We ran HSE06 on half-Heusler PtLuSb (F-43m) and found that its electronic permittivity is 16.9, its refractive index is 4.11, its birefringence is 0.000, its reflectance below the gap is 0.371 and its electronic polarisability is 13.8 Å³ per formula unit.
We ran r²SCAN on Ga7ScN8 (Cm) and found that its electronic permittivity is 5.61, its ionic permittivity is 4.85, its refractive index is 2.37, its birefringence is 0.028, its reflectance below the gap is 0.165 and its electronic polarisability is 27.2 Å³ per formula unit.
We ran HSE06 on Ca2Sb2S5 (P21/c) and found that its electronic permittivity is 6.55, its refractive index is 2.56, its birefringence is 0.185, its reflectance below the gap is 0.192 and its electronic polarisability is 35.0 Å³ per formula unit.
We ran r²SCAN on AuGeP (C2) and found that its electronic permittivity is 19.9, its ionic permittivity is 1.99, its refractive index is 4.46, its birefringence is 1.200, its reflectance below the gap is 0.402 and its electronic polarisability is 12.4 Å³ per formula unit.
When VAlInF6 (P312) is calculated with HSE06, the electronic permittivity is 2.37, the refractive index is 1.54, the birefringence is 0.001, the reflectance below the gap is 0.045 and the electronic polarisability is 10.6 Å³ per formula unit.
We ran r²SCAN on Y2VO8As (I-4m2) and found that its electronic permittivity is 3.65, its ionic permittivity is 6.51, its refractive index is 1.91, its birefringence is 0.160, its reflectance below the gap is 0.098 and its electronic polarisability is 17.7 Å³ per formula unit.
We ran HSE06 on SrAs2F12 (I-42d) and found that its electronic permittivity is 1.74, its refractive index is 1.32, its birefringence is 0.016, its reflectance below the gap is 0.019 and its electronic polarisability is 12.2 Å³ per formula unit.
We ran HSE06 on LuK3Si2O7 (P63/mmc) and found that its electronic permittivity is 2.56, its refractive index is 1.60, its birefringence is 0.010, its reflectance below the gap is 0.053 and its electronic polarisability is 16.2 Å³ per formula unit.